DFT results

formula; space group; theory; result; experiment
CuSO4; Pnma; r2SCAN and HSE06; "electronic contribution to the dielectric constant 3.00; ε_ionic 4.23; refractive index 1.73; optical anisotropy Δn 0.022; reflectance in the transparent region below the gap 0.072; electronic contribution to the polarizability 6.51 Å³ per formula unit"; refractive index = 1.733 (at 589 nm, 298 K)
GdOCl; P4/nmm; HSE06; "electronic contribution to the dielectric constant 3.97; refractive index 1.99; optical anisotropy Δn 0.060; reflectance in the transparent region below the gap 0.110; electronic contribution to the polarizability 6.22 Å³ per formula unit"; -
In2GaF5; C2/c; HSE06; "electronic contribution to the dielectric constant 3.75; refractive index 1.94; optical anisotropy Δn 0.252; reflectance in the transparent region below the gap 0.102; electronic contribution to the polarizability 15.2 Å³ per formula unit"; -
CaLaAl3O7; Cmm2; r2SCAN; "electronic contribution to the dielectric constant 3.13; ε_ionic 8.47; refractive index 1.77; optical anisotropy Δn 0.038; reflectance in the transparent region below the gap 0.077; electronic contribution to the polarizability 15.5 Å³ per formula unit"; -